## Nb₄PBr [#99], (110) face, film 9.5 angstroms in thickness
GGA-PBE results
electronic DOS in a window of about ±0.2 eV centered on the Fermi energy: 0.721 states/eV per atom